Rb3(OH)3·2H2O [Pm] / r2SCAN+rVV10 / depth of the polar well 91.4 meV per atom / barrier to reversing the polarisation 91.4 meV per atom